gas-phase oxidative addition Rh(hfac)(CO)2 + H2O -> RhH(hfac)(OH)(CO)2 (hfac = hexafluoroacetylacetonate), hfac: hexafluoroacetylacetonate by PBE0-D3(BJ)//ωB97X-D3(BJ) (remark: the same calculation in ωB97M-V missed its lab check on activation energies) -> activation enthalpy at 298 K relative to the separated reactants on the singlet surface 178.9 kJ/mol
the gas-phase protolysis Ni(CH2CHCH2)Cp + CH3CH2OH → Ni(CH3CH2O)Cp + CH3CHCH2 by ωB97M-V//ωB97X-D3(BJ) (remark: this method missed its lab check on activation energies; spin-contaminated) -> activation enthalpy at 298 K relative to the separated reactants on the singlet surface 69.3 kJ/mol
Ti(CH3)Cl2 + CH3Cl abstraction channel of the gas-phase Ti(CH3)Cl3 + CH3 reaction by r²SCAN-D4//ωB97X-D3(BJ) (remark: the same calculation in ωB97M-V missed its lab check on activation energies; the saddle lies below the separated products) -> Δ‡H at 298 K (doublet PES, referenced to separated reactants) 45.0 kJ/mol
the gas-phase ligand exchange GeH2(CH3)2 + Al(CH3)3 → GeH(CH3)3 + AlH(CH3)2 by r²SCAN-D4//ωB97X-D3(BJ) (remark: not checked against measurements) -> activation enthalpy at 298 K relative to the separated reactants on the singlet surface 80.7 kJ/mol
gas-phase conversion of Ta(CH3)3Cl2 to Ta(CH3CH2O)(CH3)3Cl via protonolysis by CH3CH2OH with release of HCl by ωB97M-V//ωB97X-D3(BJ) (remark: this method missed its lab check on activation energies) -> activation enthalpy at 298 K relative to the separated reactants on the singlet surface 12.7 kJ/mol
gas-phase conversion of RuH(O)F3 to RuH2(O)F2 via protonolysis by H2 with release of HF by r²SCAN-D4//ωB97X-D3(BJ) (remark: the same calculation in ωB97M-V missed its lab check on activation energies; a species has a lower, rearranged form) -> activation enthalpy at 298 K relative to the separated reactants on the singlet surface 94.1 kJ/mol
the gas-phase oxidative addition WCp2 + GeH4 → WH(GeH3)Cp2 by PW6B95-D3(BJ)//ωB97X-D3(BJ) (remark: the same calculation in ωB97M-V missed its lab check on activation energies; strong spin-orbit coupling is left out) -> activation enthalpy at 298 K relative to the separated reactants on the triplet surface 36.5 kJ/mol
gas-phase conversion of Ti(OH)F3 to Ti(OH)2F2 via protonolysis by H2O with release of HF by r²SCAN-D4//ωB97X-D3(BJ) (remark: the same calculation in ωB97M-V missed its lab check on activation energies; the saddle lies below the separated products) -> activation enthalpy at 298 K relative to the separated reactants on the singlet surface 21.2 kJ/mol
gas-phase protolysis TaH3Cp2 + PH3 → TaH3(PH2)Cp + CpH by PW6B95-D3(BJ)//ωB97X-D3(BJ) (remark: the same calculation in ωB97M-V missed its lab check on activation energies) -> activation enthalpy at 298 K relative to the separated reactants on the singlet surface 229.1 kJ/mol
oxo-transfer reaction IrCl3 + N2O → IrOCl3 + N2 in the gas phase by PBE0-D3(BJ)//ωB97X-D3(BJ) (remark: the same calculation in ωB97M-V missed its lab check on activation energies; strong spin-orbit coupling is left out; a far lower saddle may exist) -> activation enthalpy at 298 K relative to the separated reactants on the singlet surface 95.3 kJ/mol
the gas-phase abstraction Cu(P(CH3)3)Cp + OH → Cu(P(CH2)(CH3)2)Cp + H2O by r²SCAN-D4//ωB97X-D3(BJ) (remark: the same calculation in ωB97M-V missed its lab check on activation energies; the saddle lies below the separated products) -> Δ‡H at 298 K (doublet PES, referenced to separated reactants) -82.9 kJ/mol
gas-phase conversion of Al(C2H5)I2 to AlI3 via protonolysis by HI with release of C2H6 by CCSD(T)//ωB97X-D3(BJ) (remark: the same calculation in ωB97M-V missed its lab check on activation energies; its basis overbinds saddles with such heavy atoms, so the barrier is probably too low) -> activation enthalpy at 298 K relative to the separated reactants on the singlet surface 16.0 kJ/mol
gas-phase conversion of TaBr4F to TaBr3F2 via protonolysis by HF with release of HBr by r²SCAN-D4//ωB97X-D3(BJ) (remark: the same calculation in ωB97M-V missed its lab check on activation energies) -> activation enthalpy at 298 K relative to the separated reactants on the singlet surface -19.6 kJ/mol
gas-phase protolysis MnCp2 + PH3 → Mn(PH2)Cp + CpH by r²SCAN-D4//ωB97X-D3(BJ) (remark: the same calculation in ωB97M-V missed its lab check on activation energies; a ground state's spin is unsure) -> activation enthalpy at 298 K (from separated reactants, sextet path) 66.0 kJ/mol
reaction Ti(CH3)Cl3(g) + SiH2Cl2(g) → Ti(SiHCl2)Cl3(g) + CH4(g) by CCSD(T)//ωB97X-D3(BJ) (remark: not checked against measurements; its basis overbinds saddles with such heavy atoms, so the barrier is probably too low) -> activation enthalpy at 298 K relative to the separated reactants on the singlet surface 108.1 kJ/mol
gas-phase conversion of SiHCl2NH2 to SiCl2(NH2)2 via protonolysis by NH3 with release of H2 by PW6B95-D3(BJ)//ωB97X-D3(BJ) (remark: the same calculation in ωB97M-V missed its lab check on activation energies) -> activation enthalpy at 298 K relative to the separated reactants on the singlet surface 124.4 kJ/mol